Computed values

We ran PET-OMat-S (machine-learned potential) on a neutral Ir vacancy (12-fold site) in Y2Ir5P2 (space group P4/mmm) (36-atom cell, from the pure elements) and found that its formation enthalpy is 1.69 eV.